First-principles data

| crystal | space group | case | method | birefringent walk-off at the best phase-matching orientation for a 10600 nm pump [degrees] | birefringence Δn at 10600 nm | shortest wavelength generated by phase-matched frequency doubling [nm] |
|---|---|---|---|---|---|---|
| triclinic Cs₄Te₃SeS₂ | No. 1 | wavelength: 10600 | crystal optics for second-harmonic generation (r2SCAN+rVV10's bands, shifted to HSE06's gap) | 13.9 | 0.758 | 802 |